| compound | method | remark | reaction energy (each species adsorbed separately) [eV] |
|---|---|---|---|
| the reaction cyclo[C(C(CH)(CH3))CHCHC(CH3)CHCH]* + O* → cyclo[C(C(CH)(CH3))CHCHC(CH2)CHCH]* + OH* on Ru(10-11) | r²SCAN+rVV10//rev-vdW-DF2 | not checked against measurements | -0.08 |